Computed values

Ga₅InZn [P4/mmm, No. 123] by r²SCAN => bulk modulus 53 GPa